Calculated properties

| compound | symmetry | system | functional | remark | result |
|---|---|---|---|---|---|
| non-crystalline In–Ga–Zn oxide with [In]:[Ga]:[Zn] = 1:3:6 | - | O atom (bonded to 1 In, 2 Ga and 1 Zn at 1.87 to 2.28 Å), defect-free, quenched sample 6 | r2SCAN with semicore states | such values missed their lab check; a learned potential made the glass | ¹⁷O quadrupole coupling C_Q (eQV_zz/h) -1.70 MHz |
| gaseous NbOBr3 | - | name: tribromooxoniobium | binary-encounter-Bethe (BEB) theory on G0W0 levels//ωB97X-D3(BJ) | not checked against measurements | peak electron-impact total ionization cross section (TICS) 17.8 Å²; electron kinetic energy at the ionisation cross-section peak (E$_{peak}$) 68 eV |
| monoclinic ZrO2 | P21/c | Mn on Zr's site, charge +1, spin 2, about C1 symmetry, nucleus: O with 3 Zr at 2.05 to 2.19 Å, 4.1 Å from the atom with the most spin | r2SCAN on HSE06 geometries | - | ¹⁷O NQCC 0.90 MHz; Voronoi atomic spin population ρ 0.044 electrons |
| AlF3 | - | recoiling F atom, α-AlF3 structure, bonded to 2 Al, 176-atom cell at 0 K, kicked along [-0.74 -0.26 1 0.58], 97° from pointing at a bonded neighbour, on a line that passes 0.1 Å from the F atom 2.9 Å ahead | r2SCAN molecular dynamics | - | peak kinetic energy of the most energetic secondary recoil for a primary recoil of 11.9 eV 5.2 eV; peak kinetic energy of the most energetic secondary recoil for a primary recoil of 14.3 eV 7.1 eV; peak kinetic energy of the most energetic secondary recoil for a primary recoil of 17.2 eV 9.4 eV; peak kinetic energy of the most energetic secondary recoil for a primary recoil of 20.6 eV 12.2 eV; peak kinetic energy of the most energetic secondary recoil for a primary recoil of 22.6 eV 13.9 eV; peak kinetic energy of the most energetic secondary recoil for a primary recoil of 24.8 eV 15.7 eV |
| ZrS$_{2}$ | #164 | 1T polytype, in shear on (0001) along [1-100], other stresses relaxed | r2SCAN+rVV10 | the indices depend on the axes' setting, which may be turned 180° about c from the usual one | true shear stress at a shear strain of 1.4% 0.13 GPa; true shear stress at a shear strain of 3.5% 0.28 GPa; true shear stress at a shear strain of 7% 0.42 GPa; true shear stress at a shear strain of 8.8% 0.44 GPa; true shear stress at a shear strain of 10.5% 0.44 GPa; true shear stress at a shear strain of 14% 0.35 GPa |
| amorphous In$_{2}$O$_{3}$ | - | defect-free | r2SCAN ΔSCF | such values missed their lab check; a learned potential made the glass | ensemble-mean change over 7 quenched samples in the average O 1s minus In 3d binding-energy separation relative to crystalline In$_{2}$O$_{3}$ -0.12 eV; change in the average core-level binding-energy difference O 1s minus In 3d from crystalline In$_{2}$O$_{3}$, minimum among 7 quenched samples -0.15 eV; change in the mean O 1s − In 3d binding-energy difference relative to crystalline In$_{2}$O$_{3}$, highest of 7 quenched samples -0.07 eV; run-to-run scatter (1σ, 7 melt-quench runs) of the change in average ΔE$_{B}$(O 1s − In 3d) 0.03 eV |
| second transition state in the aqueous cleavage of the Si-Si bond of SiH(OSiH3)2-SiH3 (a cluster model of silicon's native oxide) by water (helped by H3PO4) | - | 3 further explicit waters, etchant at 1 mol/L, associative path; at this point: Si-Si breaks and 2 H transfers | ωB97M-V/SMD//B3LYP-D4 | - | Si–Si(leaving group) Wiberg bond index 0.29; IAO charge on the central Si atom 1.56 e; q$_{IAO}$(leaving Si) -0.22 e |
| Ti$_{2}$N | #136 | vacancy-mediated iron diffusion, on Ti's site, paired with a vacancy of Ti | RPBE on r2SCAN geometries | - | μ(Fe) in the lowest-energy state 1.76 μ_B |
| hydroxylated monoclinic HfO$_{2}$($\bar{1}$11) surface (2.3 terminal OH/nm², 2.3 bridging OH/nm²) | - | surface Hf atom (bonded to 6 O and H, and to C of the adsorbate; 1.8 Å below the adsorbate-free surface's top heavy atom) beside intact adsorbed BMe3, coverage 0.76 per nm² | r2SCAN ΔSCF on r2SCAN+rVV10 geometries | its lab check passed, but had no case like this; its calibration, in a metal, may not carry over; less sure for a transition metal in a compound | Hf 4f7/2 BE (vs. E$_{vac}$ of the adsorbate-free surface, one-point calibration to experiment) 21.51 eV |
| (101) surface of α-cristobalite SiO$_{2}$ with a single-silanol density of 4.9 nm⁻² | - | O atom (in HMnO; bonded to H and Mn; accepting an H bond from O) of the adsorbed product of the step O-Mn(EtCp)* + H2O → O-Mn(OH)* + EtCpH (earlier: Mn(EtCp)2 binds at O-H and loses EtCp as EtCpH), coverage 0.61 per nm² | r2SCAN ΔSCF on r2SCAN+rVV10 geometries | its lab check passed, but had no case like this; the product may have lower forms | O 1s BE (vs. E$_{vac}$ of the adsorbate-free surface, one-point calibration to experiment) 537.58 eV; binding energy offset of the oxygen 1s photoemission peak from the substrate's own peak -0.39 eV; initial-state contribution to the O 1s core-level shift relative to the substrate peak -0.49 eV; final-state term of ΔE$_{B}$(O 1s) relative to the substrate peak 0.10 eV |
| Ir(111) + 0.25 ML O (fcc hollow, 2×2) + 7.9 F/nm² | - | 1.02 nm² cell | r2SCAN+rVV10 | a rebuilt layer, which a real surface needn't reach; from a provisional projection | average ICOHP of the F-Ir bonds for added F coordinated to 1 Ir -4.22 eV; ⟨ICOBI⟩(F–Ir), added F, CN_Ir = 1 0.48 |
| Mo(CO)4 on a tetragonal MoSi2(110) surface terminated by both Mo and Si atoms | - | - | RPBE//rev-vdW-DF2 | the same calculation in rev-vdW-DF2 missed its lab check; a ligand is bound by another atom than usual | formation energy taking Mo(s), CH$_{4}$(g), H$_{2}$O(g) and H$_{2}$(g) as the reference states 6.96 eV |
| Cl-terminated Si$_{0.5}$Ge$_{0.5}$(100)-(2×1) with one Cl per dimer atom | - | etch step (*Si)GeCl3 + *Si-Cl → *Si-*Si + GeCl4(g), where the two that stay were already bonded before the step (GeCl4 leaving, with a neighbour's Cl; once the site has reacted with 2 HCl), at the Ge that starts bonded to Cl at 2.15, Cl at 2.16, Cl at 2.16 and Si at 2.45 Å, whose 2.45 Å bond breaks, 1.22 nm² cell | r2SCAN+rVV10 | includes the strain of a crowded layer; its k-points omit Γ, so the gap may be too wide; one random arrangement of the alloy | highest occupied level of the slab relative to the vacuum level before reaction -6.36 eV; vacuum-referenced lowest unoccupied eigenvalue of the slab prior to the step -4.73 eV |
| alpha-Al$_{2}$O$_{3}$ | #167 | carbon-gallium pair (CAl–GaAl), in its lowest form at each charge | DD-r2SCAN | not checked against measurements | (2+/1+) charge transition level above the VBM 1.68 eV; pressure derivative of the (+2/+1) level position above the valence-band maximum -9 meV/GPa; pressure derivative of the (+2/+1) level depth below the conduction-band minimum 60 meV/GPa |
| non-crystalline In–Ga–Zn oxide with [In]:[Ga]:[Zn] = 3:1:1 | - | In atom (bonded to 5 O; to 6 O without the defect; 2.36 Å from the defect) at an O vacancy (charge 0; the missing O was bonded to 2 In and 2 Zn; nearest metals Zn at 1.4 Å, Zn at 1.5 Å, In at 2.4 Å, In at 2.6 Å and Zn at 3.6 Å) | LAK on r2SCAN geometries | such values missed their lab check, which had only other elements; a learned potential made the glass | ¹¹⁵In quadrupolar coupling constant C_Q -219 MHz |
| alpha-Ga2O3 | R-3c | interstitial Mg, charge +2, no free-carrier scattering, 1e20 defects/cm³, averaged over directions | HSE06 (partly with r2SCAN force constants) + T-matrix and Boltzmann transport | the same calculation in r2SCAN missed its lab check on dopants that give free carriers; the defect's scattering is probably a little low | reduction in lattice thermal conductivity at 300 K 18 %; extra thermal resistivity at T = 300 K 15 m K/kW |
| CH$_{2}$OH adsorbed on the Mo(321) surface precovered with 10.8 × 10^14 F atoms/cm² | - | 1.11 nm² cell | rev-vdW-DF2 | - | q$_{ads}$ (Bader) -0.27 e; adsorption-induced work function change 0.06 eV; highest harmonic vibrational frequency of the adsorbate 3560 cm^-1 |
| IrAl | #221 | O at a vacancy of Ir near Ir on Al's site | RPBE + defect scattering theory | not checked against measurements; spin-orbit coupling would change it | dρ_0/dc (c → 0) 101 μΩ cm per at.% |
| Si$_{3}$N$_{4}$ (amorphous, surface NH$_{2}$: 4.3 nm⁻², surface NH: 4.3 nm⁻²) | - | band of the antisymmetric N-H stretch of NH2 bonded to Si (the lower in wavenumber of 2 such; one mode per cell) at the reacting site after the step N-H* + SiMe3(NMe2) → N-SiMe3* + HNMe2, 1.2 nm² cell | r2SCAN+rVV10 | not checked against measurements; one small patch, and a learned potential made the glass; the product may have lower forms | integrated IR absorption intensity per cell, polarised along the surface normal 0.1 km/mol |
| Re | #194 | vacancy-mediated zinc diffusion, on Re's site, paired with a vacancy of Re | PBEsol on r2SCAN geometries | not checked against measurements | 3D migration barrier 1.84 eV; peak energy of the highest impurity–vacancy exchange step, measured from the most strongly bound impurity–vacancy pair 1.27 eV; solute–vacancy binding energy (positive = attractive) 0.22 eV |
| non-crystalline Si$_{2}$N$_{2}$O carrying NH$_{2}$ (1.7 per nm²), OH (3.4 per nm²) and NH (3.4 per nm²) | - | recoil ejection of Si(NH2) from the surface, kick along the outward normal to the group Si(NH2) as a whole, which has 2 Si-O and 1 Si-N bonds to the surface and whose Si lies 2.33 Å below the highest atom, 1.18 nm² cell at 0 K | r2SCAN molecular dynamics | not checked against measurements; a learned potential made the glass | estimated outward kinetic energy of the ejected Si(NH$_{2}$) after a recoil of 21.56 eV 1.30 eV; estimated outward kinetic energy of the ejected Si(NH$_{2}$) after a recoil of 22.85 eV 3.41 eV; estimated outward kinetic energy of the ejected Si(NH$_{2}$) after a recoil of 25.55 eV 7.19 eV |
| gas-phase dissociative ionization e⁻ + Cu(NMe2)2 → Cu(NMe2) + NMe2⁺ (rearranged) + 2 e⁻ | - | - | r2SCAN-D4//ωB97X-D3(BJ) | not checked against measurements | thermodynamic energy threshold E$_{thr}$ at 0 K 9.00 eV |
| InF$_{3}$ (01$\bar{1}$2) | - | ligand transfer F* + AlCl(CH3)2 → CH3* + AlFCl(CH3), which hands CH3 to a top In atom (originally bonded to 6 F; already with 2 CH3 in place of as many F), 1.17 nm² cell | ωB97M-V//r2SCAN+rVV10 | not checked against measurements | initial-state adsorption energy E$_{ads}$ (negative values indicate binding) -2.58 eV |
| InP | - | niobium atom occupying an indium lattice site (NbIn), net spin 1 μB at charge +1 and 2 μB at charge 0 | HISS | such barriers missed their lab check, and real ones can be far lower | classical e⁻ capture barrier (CCD curve crossing, q$_{initial}$ = +1) 1.37 eV; electron capture barrier from Marcus theory (initial charge state +1) 1.23 eV; Marcus barrier for valence-band hole capture by the 0 charge state 0.30 eV |
| amorphous In-Ga-Zn oxide (In:Ga:Zn = 5:1:3) | - | In atom (with a share of the trapped electrons; neighbours O at 2.08, 2.12, 2.17 and 2.59 Å; nearest metal In at 3.03 Å; 1.7 Å from the defect) at an O vacancy (charge 0; the missing O was bonded to 2 In, 1 Ga and 1 Zn; nearest metals In at 1.7 Å, In at 1.9 Å, Zn at 2.6 Å, Ga at 3.2 Å and Ga at 3.3 Å) | r²SCAN | such values missed their lab check, which had only other elements; a learned potential made the glass | ¹¹⁵In quadrupolar coupling constant C_Q 150 MHz; EFG asymmetry parameter η 0.20 |
| non-crystalline In–Ga–Zn oxide with [In]:[Ga]:[Zn] = 2:3:1 | - | O atom (of a hydroxyl; neighbours Ga at 1.90 Å (which has 4 O), In at 2.25 Å (6 O), Zn at 2.25 Å (5 O); H at 0.970 Å; 0.97 Å from the defect) at an O vacancy holding two H (charge +2; as one H on metal and a hydroxyl; the missing O was bonded to 1 In, 2 Ga and 1 Zn; nearest metals Ga at 1.8 Å, Ga at 2.3 Å, In at 2.4 Å, Zn at 2.8 Å and Ga at 3.4 Å) | r2SCAN ΔSCF | a learned potential made the glass; without the cell's charged background, about 0.2 eV higher per unit of positive charge | O 1s BE shift vs. mean O BE of the defect-free film 2.36 eV |
| amorphous HfO2 on amorphous Al2O3 | - | Hf atom (bonded to 6 O at 1.99 to 2.22 Å; 2.4 Å from the defect's centre; 1.7 Å into the amorphous HfO2 from the interface) at an O vacancy (charge +2; 0.1 Å into the amorphous Al2O3 from the interface) in a stack | HSE06 ΔSCF | atoms' shifts narrowly missed their lab check; one small model of the interface; includes a wider rearrangement of the stack; atoms move off their sites; a lower structure may be missing; the frozen core made Hf's shifts 21% too large in test molecules | ΔBE(Hf 4f) vs. the interior mean of defect-free amorphous HfO$_{2}$ 0.51 eV |
| H interstitial in 4:1:1 (In:Sn:Zn) amorphous In-Sn-Zn oxide | - | mean over O sites bonded to 2 In + 1 Sn + 1 Zn | r²SCAN | a learned potential made the glass; not checked against measurements | energy relative to the average O site, charge +1 0.17 eV |
| non-crystalline In–Ga–Zn oxide with [In]:[Ga]:[Zn] = 1:2:1 | - | O atom (bonded to 1 In, 1 Ga and 1 Zn; 2.78 Å from the defect) at interstitial H (charge -1; as H on metal; nearest metals Ga at 1.6 Å, Zn at 2.6 Å, Ga at 2.8 Å, Zn at 2.9 Å and In at 3.0 Å) | LAK on r2SCAN geometries | such values missed their lab check; a learned potential made the glass; usually not the lowest form at this charge; includes a lasting rearrangement of the glass | ¹⁷O quadrupole coupling C_Q (eQV_zz/h) 4.64 MHz |
| atomic carbon adsorbed on the aluminum-terminated (100) surface of NiAl | - | 1.5 C atoms/nm², most stable site | rev-vdW-DF2 | - | vertical offset of C above the highest atoms of the clean substrate 0.60 Å; C–Al nearest-neighbour distance 2.03 Å; C–Ni nearest-neighbour distance 2.21 Å; C Bader charge -2.58 e |
| perovskite CaTiO$_{3}$ with 1 Zn and 2 Ta both substituting for Ti per 8 formula units | - | lowest arrangement found, stress-free, space group P1, pseudocubic axes a ≤ b ≤ c | LDA | not checked against measurements; includes local shifts around the defects | average a-axis polar displacement of titanium atoms 0.008 Å; polar displacement parallel to b averaged over titanium sites 0.000 Å; average Ti polar off-centering along c 0.038 Å |
| aqueous cleavage of the Si-O bond of Si(OH)2-O in the ring Si(OH)2O(SiH2O)4 (a cluster model of SiO2) by two HF | - | 3 further explicit waters, etchant at 1 mol/L, its parts already together, associative path | ωB97M-V/C-PCM//B3LYP-D4 | this method missed its lab check | Gibbs free energy of the reactant complex relative to the separated reactants at 25 °C 36.1 kJ/mol; ΔG‡(TS1) relative to separated reactants (Si–F formation + 2 H transfers, 25 °C) 60.3 kJ/mol; ΔG for forming the first intermediate, an adduct, from the separate reactants at 25 °C 47.0 kJ/mol; relative Gibbs energy of TS2 (hydrogen transfer, 25 °C, separated reactants as zero) 48.8 kJ/mol; free energy of intermediate 2 (an adduct) with respect to the isolated reactants at 25 °C 39.3 kJ/mol; Gibbs free energy of the product complex relative to the separated reactants at 25 °C 14.2 kJ/mol |